First-principles data

[GGA-PBEsol] rhombohedral In3Se4 in #166: volume = 24.9 Å³/atom
[HSE] orthorhombic YAlN2 in #33: energy of formation = -1.48 eV/atom
[r²SCAN] Rb2Sb4O11 in C2/m, (40-1) surface: surface energy = 0.92 J/m2
[r²SCAN] Nd2Fe15Co2 in R-3m: volume = 14.1 Å³/atom